{"compound": "aqueous Sn(OH)3-OSn(OH)3 + HF2⁻ reaction (Sn–O cleavage, SnO2 cluster model)", "system": "2 additional explicit waters, etchant concentration 1 mol/L, via initial coordination of the entering group to the metal", "method": "ωB97M-V/SMD//B3LYP-D4", "remark": "this method missed its lab check; the metal has fewer neighbors than in many solids, so may react far more easily than its film; the metal may hold too few waters; ωB97M-V's barriers on metals are below measured ones; forms with a further bridge, which can be much lower, were left out", "ΔE‡_elec(gas) contribution to ΔG‡ (25 °C) [kJ/mol]": 27.7, "solvation part of ΔG_act (continuum model, T = 25 °C) [kJ/mol]": 23.6, "ΔZPE term of the free-energy barrier ΔG‡ at 25 °C [kJ/mol]": 1.4, "thermal contribution to the activation enthalpy (excluding zero-point energy) at 25 °C [kJ/mol]": -0.7, "−TΔS contribution to ΔG‡ at 25 °C [kJ/mol]": 1.0}
{"compound": "Fd-3m diamond containing 1.4×10²¹ cm⁻³ of substitutional Ga (0.781% of all C sites)", "system": "periodically doped with neutral impurities, r2SCAN cell parameters from before doping, excluding SOC", "method": "LAK on r2SCAN geometries", "remark": "not checked against measurements; its carriers are neither clearly free nor bound", "conduction-band shift ΔEc relative to the undoped crystal, aligned at the host cores [eV]": 0.043, "conduction-band-edge spectral weight after doping [%]": 96, "Ga contribution to the conduction band minimum [%]": 1.4, "conduction band edge spin splitting (minority minus majority) [eV]": 0.009}
{"compound": "Si atom replacing Mo at the coincident-lattice interface between tetragonal MoSi2(110) and the (001) face of TiN", "system": "antisite defect on the most compressed Mo site, one antisite atom per 1.06 nm² of interface, 6:12 surface-cell coincidence, in-plane rotation of 1.7°, in-plane strains of 2.7% and -3.8% in TiN", "method": "DFT-r2SCAN", "remark": "not checked against measurements; an idealized interface, with no sites tried inside the TiN", "E_seg vs. substitutional solute in bulk MoSi2 (E_seg < 0: segregation favored) [eV]": -1.06}
{"compound": "reaction Co(Me-amd)2(g) + 4 Zn(C2H5)2(g) → Co(s) + 4 Zn(g) + 10 C2H4(g) + 4 HCN(g) + 7 H2(g)", "system": "Me-amd: N,N'-dimethylacetamidinate", "method": "RPBE//rev-vdW-DF2", "remark": "this method missed its lab check, putting depositions too far uphill", "ZPE-uncorrected reaction energy (electronic energies only) [eV]": 12.64, "free energy of reaction, ΔGr, at 200 °C and a partial pressure of 1 bar for each gas [eV]": -2.07, "free energy of reaction, ΔGr, at 300 °C and a partial pressure of 1 bar for each gas [eV]": -4.68, "free energy of reaction, ΔGr, at 400 °C and a partial pressure of 1 bar for each gas [eV]": -7.28}
{"compound": "Ga-Zn-O in the amorphous phase (Ga:Zn at. ratio 5:1)", "system": "O atom (of a hydroxyl; neighbours Ga at 2.06 Å (which has 6 O), Zn at 2.07 Å (4 O), Ga at 2.25 Å (5 O); H at 0.971 Å; 0.97 Å from the defect) at interstitial H (charge +1; as a hydroxyl; nearest metals Ga at 2.3 Å, Zn at 2.3 Å, Ga at 2.6 Å, Ga at 2.7 Å and Ga at 2.8 Å)", "method": "r2SCAN with half a core hole", "remark": "such values missed their lab check; a learned potential made the glass; includes a lasting rearrangement of the glass", "O K-edge onset energy relative to that of the same atom in the defect-free cell [eV]": 1.66, "centre-of-gravity shift of the O K-edge absorption spectrum with respect to the same atom in the defect-free cell [eV]": 1.16}
{"compound": "rutile GeO2", "space_group": "P42/mnm", "system": "F on O's site next to Sb on Ge's site, charge 0", "method": "DFT-r2SCAN", "remark": "such values missed their lab check", "ΔEB(O 1s) relative to the perfect crystal (initial state, mean of 2 atoms 2.8 Å from the defect centre) [eV]": 0.02, "initial-state O 1s BE shift vs. pristine bulk (one atom, 3.2 Å from defect center) [eV]": 0.01, "ΔEB(O 1s) relative to the perfect crystal (initial state, mean of 2 atoms 3.3 Å from the defect centre) [eV]": 0.04, "initial-state O 1s BE shift vs. pristine bulk (one atom, 3.4 Å from defect center) [eV]": 0.00, "initial-state O 1s BE shift vs. pristine bulk (one atom, 4.3 Å from defect center) [eV]": 0.40}
{"compound": "tetragonal (P42/nmc) Hf0.5Zr0.5O2 with Se on 3.12% of the anion sites", "system": "σ = 0, single SQS configuration, Hf16Zr16O62Se2", "method": "HSE06 on r2SCAN+rVV10 geometries", "remark": "not checked against measurements; the tetragonal cell is distorted, and is tetragonal only on average", "highest occupied electronic level measured from that of the polar Pca2_1 structure, with energies lined up at the anions [eV]": -0.43, "conduction band edge relative to that of the polar Pca21 phase, with levels aligned at the anions [eV]": 0.01}
{"compound": "amorphous In-Ga oxide (In:Ga = 1:5)", "system": "Ga atom (bonded to 6 O at 1.95 to 2.15 Å), defect-free, quenched sample 8", "method": "DFT-r2SCAN", "remark": "such values missed their lab check; a learned potential made the glass", "⁷¹Ga C_Q [MHz]": -7.6, "EFG asymmetry parameter η": 0.03}
{"compound": "β-Si3N4(10-10) (4.5 NH2/nm², 4.5 NH/nm²)", "system": "C atom (bonded to 3 H and In; C-In 2.19 Å) of intact adsorbed InMe3, 0.76 nm⁻² coverage", "method": "HSE06 ΔSCF on r2SCAN+rVV10 geometries", "remark": "its lab check passed, but had no case like this", "C 1s binding energy (referenced to the vacuum level of the adsorbate-free surface, calibrated to one measured line) [eV]": 287.54}
{"compound": "amorphous In-Ga-Zn oxide (In:Ga:Zn = 10:1:1)", "system": "O atom (bonded to 4 In; 3.41 Å from the defect) (the lower in coupling of 2 such) at an O vacancy (charge +2; the missing O was bonded to 2 In and 1 Zn; nearest metals Zn at 2.2 Å, In at 2.3 Å, In at 2.9 Å, Ga at 3.0 Å and In at 3.6 Å)", "method": "LAK on r2SCAN geometries", "remark": "such values missed their lab check; a learned potential made the glass", "¹⁷O quadrupole coupling C_Q (eQV_zz/h) [MHz]": 0.90}
{"compound": "SiHCl2 on Co/Si-terminated CoSi(100) with preadsorbed acac (2.6 nm⁻²)", "system": "1.56 nm² cell, acac: acetylacetonate", "method": "rev-vdW-DF2", "minimum adsorbate–surface Si–Co distance [Å]": 2.23, "longest Cl–Si bond in the adsorbed species [Å]": 2.15, "silicon–hydrogen bond length in the adsorbate [Å]": 1.49}
{"compound": "amorphous InGaZnO_x (In/Ga/Zn molar ratio 1/3/2)", "system": "O atom (bonded to 1 In and 2 Ga; 2.86 Å from the defect) at interstitial H (charge -1; as a hydroxyl; nearest metals Ga at 2.4 Å, Ga at 2.7 Å, Ga at 2.7 Å, Zn at 2.7 Å and Zn at 2.7 Å)", "method": "DFT-r2SCAN", "remark": "such values missed their lab check; a learned potential made the glass; metals trap two of the electrons, and in HSE06 such forms are almost never as stable as charge +1; includes a lasting rearrangement of the glass", "¹⁷O quadrupole coupling C_Q (eQV_zz/h) [MHz]": 6.03, "EFG asymmetry parameter η": 0.41}
{"compound": "bare W(110)", "system": "band of the bend of CH bonded to two C and W (mixed with the C-C stretch of CH bonded to two C and W; the highest in wavenumber of 7 such; 3 modes per cell) at the reacting site after the step aniline → NHPh* + H* (aniline dissociates at a bond to H), 1.1 nm² cell", "method": "r2SCAN+rVV10", "remark": "not checked against measurements; the product may have lower forms", "IR band intensity per simulation cell (electric field along the surface normal) [km/mol]": 0.9}
{"compound": "surface reaction C2H5_ads → C2H4_ads + H_ads on RuAl(110), Al/Ru termination", "method": "harmonic transition-state theory on r2SCAN+rVV10//rev-vdW-DF2", "remark": "the same calculation in rev-vdW-DF2 missed its lab check on barriers; the slab's lower magnetic state isn't used", "200 °C forward rate constant, log10(k/s⁻¹)": 12.7, "300 °C forward rate constant, log10(k/s⁻¹)": 12.8, "400 °C forward rate constant, log10(k/s⁻¹)": 12.9, "log10(k_rev/s⁻¹) at 300 °C, per site at unit coverages": 7.6}
{"compound": "CH3OH adsorbate on Al/Cu-terminated η2-CuAl(001) slab (axes b < c < a)", "method": "rev-vdW-DF2", "remark": "this method missed its lab check", "chemisorption or physisorption energy (negative if bound) [eV]": -0.98, "formation energy (gas-phase references: CH4, H2O, H2) [eV]": 0.19}
{"compound": "N-decorated V_O near the interface between the (001) face of monoclinic HfO2 and amorphous SiO2", "system": "5.9 Å from interface 1 in m-HfO2", "method": "TASK", "remark": "one site in one model; shallow levels aren't counted", "lowest-energy charge state with the Fermi level at the valence-band maximum of monoclinic HfO2 [e]": 3, "most stable charge state with the Fermi level at the conduction-band minimum of monoclinic HfO2 [e]": -1}
{"compound": "a single Co adatom on Cu(111) with Ru in a quarter of its top layer", "method": "DFT-PBEsol", "remark": "the added element's arrangement is assumed", "adatom–Ru bond length (shortest) at the most stable site [Å]": 2.19, "had at the global-minimum site (zero at the clean surface's outermost atom) [Å]": 1.77, "QTAIM (Bader) charge at the minimum-energy site [e]": 0.20, "adatom spin moment magnitude (Hirshfeld) at the preferred adsorption site [Bohr magnetons]": 2.10}
{"compound": "gas-phase reaction Ru(cyclo[CHCHCHCHN])(EtCp) + C6H5OH → Ru(OC6H5)(cyclo[CHCHCHCHN]) + EtCpH", "system": "second reactant: a molecular model of a phenolic hydroxyl; surface modeled: an oxidised carbon mask, or a resist; EtCpH: 1-ethylcyclopentadiene", "method": "PBE0-D3(BJ)//ωB97X-D3(BJ)", "remark": "not checked against measurements; the saddle lies below the separated products; part of the path wasn't followed, so the barrier may be higher", "activation enthalpy ΔH‡ at 298 K for the singlet pathway from isolated reactants [kJ/mol]": 172.9}
{"compound": "bare TiN(100)", "system": "ordered monolayer of the alcohol C12H26O (R-OH → RO* + ½ H2, R = dodecyl), 3.74 molecules per nm², 1 per cell", "method": "rev-vdW-DF2", "remark": "this kind of calculation missed its lab check; such tilts were far too large", "chain tilt angle from the surface normal [°]": 49}
{"compound": "gas-phase protolysis Cu(iPr-amd) + (CH3)3CNH2 → Cu((CH3)3CNH) + HiPr-amd", "system": "HiPr-amd: N,N'-diisopropylacetamidine, iPr-amd: N,N'-diisopropylacetamidinate", "method": "r2SCAN-D4//ωB97X-D3(BJ)", "remark": "the same calculation in ωB97M-V missed its lab check on activation energies; the saddle lies below the separated products", "activation enthalpy ΔH‡ at 298 K for the singlet pathway from isolated reactants [kJ/mol]": -110.4}
{"compound": "monoclinic zirconium oxide", "space_group": "P2_1/c", "system": "Cl-for-O substitution adjacent to a Ga-for-Zr substitution, charge -1, spin 1/2, on the O site with 3 Zr at a mean 2.09 Å, about C1 symmetry, nucleus: Ga with 5 O at 1.90 to 2.11 Å and 1 Cl at 2.34 Å, part of the defect, 4.63 Å from the atom with the most spin", "method": "DD-PBE0 on HSE06 geometries", "remark": "this charge is never the stable one; the isotropic part lacks core polarization", "isotropic hf interaction constant a of ⁶⁹Ga [MHz]": 2.07, "⁶⁹Ga anisotropic hyperfine parameter b (A∥ = a + 2b) [MHz]": -0.09}
{"compound": "TiN(111)–orthorhombic Hf0.5Zr0.5O2–TiN(111) sandwich structure with its oxygen content raised by 5.6 atoms/nm²", "system": "added O atom (bonded to 1 Hf at 2.04 Å and 3 Ti at 2.13 to 2.15 Å; 1.2 Å outside the electrode's outer plane that the polarization points towards) at interstitial O (1.2 Å outside the electrode's outer plane that the polarization points towards) in a stack", "method": "LAK ΔSCF on r2SCAN geometries", "remark": "atoms' shifts narrowly missed their lab check; one small model of the interface; the oxide has a head-to-head domain wall; includes a wider rearrangement of the stack; atoms move off their sites; the oxide's binding energies are probably too high", "Fermi-level-referenced O 1s binding energy (calibrated with one measured line) [eV]": 531.41}
{"compound": "elemental silicon-I", "system": "substitutional Pt dopant adjacent to a substitutional Sn dopant, charge +1, spin 1/2, about Cs symmetry, nucleus: Si with 1 Pt at 2.34 Å and 3 Si at 2.34 to 2.39 Å, 4.04 Å from the atom with the most spin, mean of 2 alike", "method": "DD-PBE0 on HSE06 geometries", "remark": "the isotropic part lacks core polarization", "isotropic hyperfine constant a(²⁹Si) [MHz]": -13.4, "anisotropic ²⁹Si hyperfine constant b (A∥ = a + 2b) [MHz]": -6.57}
{"compound": "sinoite (disilicon dinitride oxide)", "system": "C-for-N substitution adjacent to a P-for-Si substitution, most favourable atomic arrangement for each defect charge", "method": "DD-r2SCAN", "remark": "its two charges lie on unlike sites or axes; not checked against measurements", "ε(+/0) − Ev [eV]": 2.37, "d(ET − EV)/dp, +1/0 level [meV/GPa]": 9, "pressure derivative of the (+1/0) level depth below the conduction-band minimum [meV/GPa]": 54}